{"compound": "Gd3Sc5O12", "space_group": "Ia-3d", "method": "r²SCAN", "max. AM spin splitting [eV]": 0.06, "average altermagnetic (AM) splitting of opposite-spin bands [eV]": 0.007, "E(lowest non-altermagnetic order) − E(lowest altermagnetic order) [meV per magnetic atom]": 0.0}
{"compound": "lanthanum titanium trioxide", "space_group": "R-3c", "method": "r²SCAN+U", "max. AM spin splitting [eV]": 0.01, "average altermagnetic (AM) splitting of opposite-spin bands [eV]": 0.003, "E(lowest non-altermagnetic order) − E(lowest altermagnetic order) [meV per magnetic atom]": 0.0}
{"compound": "Cu2Mn3Se4", "space_group": "Pna2_1", "method": "r²SCAN", "max. AM spin splitting [eV]": 0.14, "average altermagnetic (AM) splitting of opposite-spin bands [eV]": 0.018, "E(lowest non-altermagnetic order) − E(lowest altermagnetic order) [meV per magnetic atom]": 11.5}
{"compound": "InOsO4", "space_group": "P-42_1m", "method": "r²SCAN", "max. AM spin splitting [eV]": 0.34, "average altermagnetic (AM) splitting of opposite-spin bands [eV]": 0.065, "E(lowest non-altermagnetic order) − E(lowest altermagnetic order) [meV per magnetic atom]": 5.0}
{"compound": "Fe2VO5", "space_group": "C2/c", "method": "r²SCAN+U", "max. AM spin splitting [eV]": 0.45, "average altermagnetic (AM) splitting of opposite-spin bands [eV]": 0.165, "E(lowest non-altermagnetic order) − E(lowest altermagnetic order) [meV per magnetic atom]": 19.5}
{"compound": "LiNbO3-type FeScO3", "method": "r²SCAN", "max. AM spin splitting [eV]": 0.11, "average altermagnetic (AM) splitting of opposite-spin bands [eV]": 0.023, "E(lowest non-altermagnetic order) − E(lowest altermagnetic order) [meV per magnetic atom]": 73.5}
{"compound": "Na2CoO3", "space_group": "Cmc2_1", "method": "r²SCAN+U", "max. AM spin splitting [eV]": 0.15, "average altermagnetic (AM) splitting of opposite-spin bands [eV]": 0.031, "E(lowest non-altermagnetic order) − E(lowest altermagnetic order) [meV per magnetic atom]": 0.0}
{"compound": "FeMoO4", "space_group": "I41md", "method": "r²SCAN+U", "max. AM spin splitting [eV]": 0.69, "average altermagnetic (AM) splitting of opposite-spin bands [eV]": 0.125, "E(lowest non-altermagnetic order) − E(lowest altermagnetic order) [meV per magnetic atom]": 5.5}